First-principles data

Cr₄InAlC₂ (P6̄m2, hexagonal), neutral chromium monovacancy (site 2 of 2), simulation box of 32 atoms
functional: PBEsol
remark: doubtful
DOS within ~0.4 eV of E_F: 0.782 states/eV per atom
spin polarization near the Fermi level: 5.49 %
net spin magnetization integrated over the cell: 2.335 Bohr magnetons
highest spin magnetic moment among all atomic sites: 0.659 Bohr magnetons

Zn₇S₆Te (R3m, rhombohedral), neutral zinc monovacancy (site 6 of 7), simulation box of 42 atoms
functional: r2SCAN
calculated maximum bandgap in the neighbourhood of the Fermi energy: 1.337 eV
calculated energy gap between occupied and unoccupied states: 0.000 eV

SrIrNiSb₂ (P4/nmm, tetragonal), (100)-oriented surface, d_slab = 6.8 Å
functional: HSE06
DOS within ~0.2 eV of E_F: 0.556 states/eV per atom

ZrAgZnSn (Pmmm), Ge substituting for Sn, 1 in 8
functional: HSE06
ΔE_sub: -0.07 eV

Rb2UO4 (I4/mmm), (100) surface, 10.8 Å film
functional: TASK
CBM depth below vacuum: 1.87 eV

TiSi₂ (C2/c, monoclinic), substitutional niobium on the titanium site, 1-in-10 replacement
functional: vdW-DF-cx
remark: doubtful: it includes the strain energy of another functional's geometry
ΔE_sub: 0.45 eV

SnGaF5 (C2/c), Tl substituting for Sn, 1 in 4
functional: AM05
remark: doubtful: it includes the strain energy of another functional's geometry
ΔE_sub: 1.53 eV

Y₃ScTe₈ (C2, monoclinic)
functional: PBEsol
DOS within ~0.4 eV of E_F: 0.381 states/eV per atom
mixing enthalpy with respect to Immm ScTe₂ and Immm YTe₂: 7.325 meV atom⁻¹

WMoGe₂Si₂ (Amm2, orthorhombic)
functional: MS1
DOS within ~0.4 eV of E_F: 0.163 states/eV per atom

Pd₂Sn₄Sb (R3̄m, rhombohedral), neutral tin-on-antimony antisite defect, simulation box of 28 atoms
functional: OFR2
DOS within ~0.4 eV of E_F: 0.455 states/eV per atom

MgZnO₂ (C222, orthorhombic), neutral zinc monovacancy (site 1 of 2), simulation box of 24 atoms
functional: PBEsol+D3
net spin magnetization integrated over the cell: 2 Bohr magnetons
highest spin magnetic moment among all atomic sites: 0.280 Bohr magnetons

BeCd₃S₂Te₂ (R3m, rhombohedral), (112̄0)-oriented surface, d_slab = 4.2 Å
functional: r2SCAN
surface energy: 0.25 J/m²